{"compound": "Si3As4", "space_group": "P-43m", "system": "-1.5% uniaxial strain along [111]", "method": "PET-MAD-S 1.6 (machine-learned potential)", "lowest Γ-point phonon frequency excluding acoustic modes (imaginary reported as negative) [cm-1]": 96.77}
{"compound": "Lu3CAs", "space_group": "Cmcm", "method": "PBEsol", "lowest Γ-point phonon frequency excluding acoustic modes (imaginary reported as negative) [cm-1]": 57.59}
{"compound": "In3PtZr4", "space_group": "No. 123", "method": "PBEsol", "lowest Γ-point phonon frequency excluding acoustic modes (imaginary reported as negative) [cm-1]": 52.87}
{"compound": "WNaF6", "space_group": "No. 225", "method": "PET-OMat-S (machine-learned potential)", "lowest Γ-point phonon frequency excluding acoustic modes (imaginary reported as negative) [cm-1]": 23.26}
{"compound": "HfZrN2", "space_group": "C2/m", "method": "PET-OMAD-S (machine-learned potential)", "lowest Γ-point phonon frequency excluding acoustic modes (imaginary reported as negative) [cm-1]": 115.8}
{"compound": "SnInCa", "space_group": "No. 194", "method": "PBEsol", "lowest Γ-point phonon frequency excluding acoustic modes (imaginary reported as negative) [cm-1]": -31.71}
{"compound": "Zn2Ni4CoFeC2", "space_group": "No. 139", "method": "PET-OMat-S (machine-learned potential)", "lowest Γ-point phonon frequency excluding acoustic modes (imaginary reported as negative) [cm-1]": 83.17}
{"compound": "VNb2TaN4", "space_group": "No. 25", "system": "+1% biaxial strain parallel to (001)", "method": "r2SCAN", "lowest Γ-point phonon frequency excluding acoustic modes (imaginary reported as negative) [cm-1]": 176.4}
{"compound": "Zn3HgS3Se", "space_group": "No. 156", "method": "PET-OMAD-S (machine-learned potential)", "lowest Γ-point phonon frequency excluding acoustic modes (imaginary reported as negative) [cm-1]": 15.84}
{"compound": "Al9NiRu2Ta4", "space_group": "No. 99", "method": "HSE06", "lowest Γ-point phonon frequency excluding acoustic modes (imaginary reported as negative) [cm-1]": 56.05}
{"compound": "Nb3Se", "space_group": "No. 223", "method": "PET-OMAD-S (machine-learned potential)", "lowest Γ-point phonon frequency excluding acoustic modes (imaginary reported as negative) [cm-1]": 111.9}
{"compound": "Pt5Pd4Fe4", "space_group": "No. 87", "method": "EAM (force field)", "lowest Γ-point phonon frequency excluding acoustic modes (imaginary reported as negative) [cm-1]": 58.43}
{"compound": "PuNa3O4", "space_group": "No. 69", "system": "(001) in-plane biaxial strain of +3.6%, no out-of-plane cell relaxation", "method": "PET-OMat-S (machine-learned potential)", "lowest Γ-point phonon frequency excluding acoustic modes (imaginary reported as negative) [cm-1]": 34.80}
{"compound": "Cd2Ag4SiGeSe4Te4", "space_group": "No. 5", "method": "MACE-MPA-0 (machine-learned potential)", "lowest Γ-point phonon frequency excluding acoustic modes (imaginary reported as negative) [cm-1]": 13.85}
{"compound": "MgCd2HgSe4", "space_group": "P3m1", "method": "PBEsol", "lowest Γ-point phonon frequency excluding acoustic modes (imaginary reported as negative) [cm-1]": 21.48}
{"compound": "C3H5N5", "space_group": "No. 14", "method": "rVV10", "lowest Γ-point phonon frequency excluding acoustic modes (imaginary reported as negative) [cm-1]": 32.41}
{"compound": "AlCu2Ca", "space_group": "No. 166", "method": "HSE12s", "lowest Γ-point phonon frequency excluding acoustic modes (imaginary reported as negative) [cm-1]": 113.2}
{"compound": "PbCd3Se2Te2", "space_group": "No. 42", "method": "PET-OMat-S (machine-learned potential)", "lowest Γ-point phonon frequency excluding acoustic modes (imaginary reported as negative) [cm-1]": 33.45}
{"compound": "NbWIrCu", "space_group": "Pmm2", "method": "PET-OMat-S (machine-learned potential)", "lowest Γ-point phonon frequency excluding acoustic modes (imaginary reported as negative) [cm-1]": 80.82}
{"compound": "hcp Cu", "system": "+4.5% biaxial strain parallel to (0001)", "method": "PBEsol", "lowest Γ-point phonon frequency excluding acoustic modes (imaginary reported as negative) [cm-1]": 124.7}
{"compound": "Ta7Ru", "space_group": "I4/mmm", "method": "HSE06", "lowest Γ-point phonon frequency excluding acoustic modes (imaginary reported as negative) [cm-1]": 106.7}
{"compound": "In2Au2S3Te", "space_group": "No. 5", "method": "PBEsol", "lowest Γ-point phonon frequency excluding acoustic modes (imaginary reported as negative) [cm-1]": 36.03}
{"compound": "SnAl2ZnN4", "space_group": "No. 121", "method": "PBEsol", "lowest Γ-point phonon frequency excluding acoustic modes (imaginary reported as negative) [cm-1]": 167.7, "average electronic part of the relative permittivity": 5.869, "directionally averaged long-wavelength refractive index": 2.423}
{"compound": "W8Cu", "space_group": "No. 139", "method": "EAM (force field)", "lowest Γ-point phonon frequency excluding acoustic modes (imaginary reported as negative) [cm-1]": 108.7}
{"compound": "ZnHgCd4Te6", "space_group": "No. 156", "method": "PBEsol", "lowest Γ-point phonon frequency excluding acoustic modes (imaginary reported as negative) [cm-1]": 17.20}
{"compound": "In6K", "space_group": "No. 221", "method": "PBEsol", "lowest Γ-point phonon frequency excluding acoustic modes (imaginary reported as negative) [cm-1]": -39.04}
{"compound": "Zn3Pb3SeTe5", "space_group": "No. 10", "method": "PET-OMAD-S (machine-learned potential)", "lowest Γ-point phonon frequency excluding acoustic modes (imaginary reported as negative) [cm-1]": -88.22}
{"compound": "Ba3CaS4", "space_group": "P4/mmm", "method": "PBEsol", "lowest Γ-point phonon frequency excluding acoustic modes (imaginary reported as negative) [cm-1]": 46.26}
{"compound": "Hf4WC5", "space_group": "No. 160", "method": "PET-OMAD-S (machine-learned potential)", "lowest Γ-point phonon frequency excluding acoustic modes (imaginary reported as negative) [cm-1]": 48.65}
{"compound": "CoCu4Al2", "space_group": "I4mm", "method": "EAM (force field)", "lowest Γ-point phonon frequency excluding acoustic modes (imaginary reported as negative) [cm-1]": 72.73}
{"compound": "Pb2CSn", "space_group": "Ama2", "method": "MACE-MPA-0 (machine-learned potential)", "lowest Γ-point phonon frequency excluding acoustic modes (imaginary reported as negative) [cm-1]": 17.25}
{"compound": "C46H54Si2", "space_group": "No. 2", "method": "HSE06+D3(BJ)", "remark": "doubtful: the cell isn't fully relaxed", "lowest Γ-point phonon frequency excluding acoustic modes (imaginary reported as negative) [cm-1]": 28.31}